DFT results

According to r²SCAN, GdHS2 (space group P21/m) has an energy of formation of -1.54 eV per atom. According to r²SCAN, Nb2RuH2 (space group I4/mmm) has an energy of formation of -0.21 eV per atom. At the PBE level, intermetallic K2Au (space group I4/mmm) shows an energy of formation of -0.20 eV per atom. According to r2SCAN+U, Li2MnBr4 (lithium manganese bromide) (space group I-4) has an energy of formation of -1.51 eV per atom. According to r²SCAN, KSr3BiO6 (potassium strontium bismuth oxide) (space group R-3c) has an energy of formation of -2.27 eV per atom. At the r²SCAN level, Ba5Nd6O5(BO3)6 (space group R3m) shows an energy of formation of -3.22 eV per atom. According to r²SCAN, KAgTe2 (potassium silver telluride) (space group P4/mbm) has an energy of formation of -0.51 eV per atom. At the r2SCAN+rVV10 level, SrZnSb2 (strontium zinc antimonide) (space group P2_1/m) shows an energy of formation of -0.69 eV per atom.